- trigonal Nb₆CN₂ [P-31m]: MS-PBEl volume per atom 13.6 Å³/atom
- monoclinic CoAsO₄ [C2/m]: MGGAC (remark: doubtful) direction-averaged hole mass mh (harmonic mean) 3.656 mₑ
- tetragonal NiPdAu₂Sn₈ intermetallic [I4/mmm]: HSE06 electronic DOS in a window of about ±0.4 eV centered on the Fermi energy 0.365 states/eV per atom
- monoclinic ordered Sr₀.₅Ca₀.₅N₂ [C2]: PBEsol volume per atom 13.7 Å³/atom